Calculated properties

Within PBEsol+DMFT, Vac_Nb[0] in ZrNbMn4 in #216 (24-atom cell) is found to have a largest lasting moment of a d shell in the paramagnet of 1.359 μB and a largest instantaneous moment of a d shell of 2.456 μB.

Within PBEsol+DMFT, Cr_V (5-fold site) in Ti2V3C4 in #12 (1 in 9) is found to have a largest lasting moment of a d shell in the paramagnet of 0.336 μB and a largest instantaneous moment of a d shell of 1.927 μB.

Within PBEsol+DMFT, Cs2NaCrF6(110) in #225 (6.1 Å film) is found to have a largest lasting moment of a d shell in the paramagnet of 2.925 μB and a largest instantaneous moment of a d shell of 3.007 μB.

Within PBEsol+DMFT, a vanadium-for-germanium substitution in half-Heusler TiPtGe (12.5% V) is found to have a largest lasting moment of a d shell in the paramagnet of 1.436 μB and a largest instantaneous moment of a d shell of 2.251 μB.

Within PBEsol+DMFT, inverse Heusler Mn2CoAl in #216 is found to have a largest lasting moment of a d shell in the paramagnet of 2.376 μB and a largest instantaneous moment of a d shell of 2.845 μB.

Hg_Na (7-fold site) in Na3VF6 (sodium hexafluorovanadate(III)) in #14 (16.7% Hg) was studied in PBEsol+DMFT, where its largest lasting moment of a d shell in the paramagnet equals 1.955 μB and its largest instantaneous moment of a d shell equals 2.103 μB.

CoCu2(001) in #10 (12.3 Å film) was studied in PBEsol+DMFT, where its largest lasting moment of a d shell in the paramagnet equals 1.433 μB, its largest instantaneous moment of a d shell equals 1.751 μB and its mass enhancement of the quasiparticles equals 3.769.

TiTaW(11-20) in #156 (4.5 Å film) was studied in PBEsol+DMFT, where its largest lasting moment of a d shell in the paramagnet equals 0.227 μB, its largest instantaneous moment of a d shell equals 1.624 μB and its mass enhancement of the quasiparticles equals 1.098.

Within PBEsol+DMFT, MnCo3 in P-6m2 is found to have a largest lasting moment of a d shell in the paramagnet of 0.564 μB, a largest instantaneous moment of a d shell of 2.121 μB and a mass enhancement of the quasiparticles of 1.736.

Ba2YCu4O8 in Cmmm was studied in PBEsol+DMFT, where its largest lasting moment of a d shell in the paramagnet equals 0.481 μB and its largest instantaneous moment of a d shell equals 0.904 μB.

Al_Ge in Fe2Pt5Ge in #55 (1 in 4) was studied in PBEsol+DMFT, where its largest lasting moment of a d shell in the paramagnet equals 2.818 μB and its largest instantaneous moment of a d shell equals 2.961 μB.

Vac_S[0] in Mn2GeS4 in #227 (28-atom cell) was studied in PBEsol+DMFT, where its largest lasting moment of a d shell in the paramagnet equals 4.486 μB and its largest instantaneous moment of a d shell equals 4.533 μB.

Cd_Al (next to 6 Ni) in ZrNiCuAl in #164 (1 in 8) was studied in PBEsol+DMFT, where its largest lasting moment of a d shell in the paramagnet equals 0.068 μB and its largest instantaneous moment of a d shell equals 1.024 μB.

Sc_V in WVS4 in #164 (1 in 6) was studied in PBEsol+DMFT, where its largest lasting moment of a d shell in the paramagnet equals 0.493 μB and its largest instantaneous moment of a d shell equals 1.813 μB.

Os_Fe (next to 12 Fe and 2 Si) in Fe2Si (diiron silicide) in #123 (1 in 16) was studied in PBEsol+DMFT, where its largest lasting moment of a d shell in the paramagnet equals 2.203 μB and its largest instantaneous moment of a d shell equals 2.556 μB.

Mn_Mo (12-fold site) in Mo3Al8 in #12 (1 in 9) was studied in PBEsol+DMFT, where its largest lasting moment of a d shell in the paramagnet equals 1.813 μB and its largest instantaneous moment of a d shell equals 2.421 μB.

Mo substituting for Rh (4-fold site) in MnRh5Se8 in I-4m2 (1 in 10) was studied in PBEsol+DMFT, where its largest lasting moment of a d shell in the paramagnet equals 3.884 μB and its largest instantaneous moment of a d shell equals 4.002 μB.

Within PBEsol+DMFT, P_i[0] in MnCoP6 in #12 (32-atom cell) is found to have a largest lasting moment of a d shell in the paramagnet of 2.213 μB and a largest instantaneous moment of a d shell of 2.629 μB.

Within PBEsol+DMFT, a (100)-oriented film of YNiSiN (about 7 Å thick (on the ordered crystal's own axes), with Fe for the outermost Ni) is found to have a largest lasting moment of a d shell in the paramagnet of 1.531 μB, a largest instantaneous moment of a d shell of 2.078 μB and a mass enhancement of the quasiparticles of 3.284.

Within PBEsol+DMFT, Zn_Fe in YFeC in #131 (1 in 8) is found to have a largest lasting moment of a d shell in the paramagnet of 1.666 μB and a largest instantaneous moment of a d shell of 2.221 μB.

Within PBEsol+DMFT, the (11-20) surface of VZrCN in R-3m (4.6 Å film) is found to have a largest lasting moment of a d shell in the paramagnet of 0.142 μB, a largest instantaneous moment of a d shell of 1.740 μB and a mass enhancement of the quasiparticles of 1.124.

CuAu-type NiPt was studied in PBEsol+DMFT, where its largest lasting moment of a d shell in the paramagnet equals 0.309 μB and its largest instantaneous moment of a d shell equals 1.061 μB.

Mn2As (dimanganese arsenide) in #216 was studied in PBEsol+DMFT, where its largest lasting moment of a d shell in the paramagnet equals 1.375 μB, its largest instantaneous moment of a d shell equals 2.443 μB and its mass enhancement of the quasiparticles equals 2.753.

Within PBEsol+DMFT, TiIrGa5 in #123 is found to have a largest lasting moment of a d shell in the paramagnet of 0.206 μB and a largest instantaneous moment of a d shell of 1.653 μB.

Cr2ZnC in R-3m was studied in PBEsol+DMFT, where its largest lasting moment of a d shell in the paramagnet equals 0.450 μB, its largest instantaneous moment of a d shell equals 1.989 μB and its mass enhancement of the quasiparticles equals 1.427.

Within PBEsol+DMFT, Nb4WAl in #12 is found to have a largest lasting moment of a d shell in the paramagnet of 0.138 μB, a largest instantaneous moment of a d shell of 1.742 μB and a mass enhancement of the quasiparticles of 1.105.

NbNiAs in #62 was studied in PBEsol+DMFT, where its largest lasting moment of a d shell in the paramagnet equals 0.028 μB, its largest instantaneous moment of a d shell equals 1.724 μB and its mass enhancement of the quasiparticles equals 1.169.

NiAs-type titanium monosulphide was studied in PBEsol+DMFT, where its largest lasting moment of a d shell in the paramagnet equals 0.212 μB and its largest instantaneous moment of a d shell equals 1.622 μB.

A 2D sheet of MgMn2Cl6 in #12 (2 layers) was studied in PBEsol+DMFT (remark: not the ground state), where its largest lasting moment of a d shell in the paramagnet equals 4.869 μB and its largest instantaneous moment of a d shell equals 4.881 μB.

Vac_Pt[0] in MnPtPd2 in #123 (32-atom cell) was studied in PBEsol+DMFT, where its largest lasting moment of a d shell in the paramagnet equals 4.045 μB and its largest instantaneous moment of a d shell equals 4.135 μB.

PdPt2CoNi in P4mm was studied in PBEsol+DMFT, where its largest lasting moment of a d shell in the paramagnet equals 1.324 μB, its largest instantaneous moment of a d shell equals 1.834 μB and its mass enhancement of the quasiparticles equals 2.238.

Pt_Si in Heusler Co2FeSi (1 in 8) was studied in PBEsol+DMFT, where its largest lasting moment of a d shell in the paramagnet equals 2.547 μB and its largest instantaneous moment of a d shell equals 2.751 μB.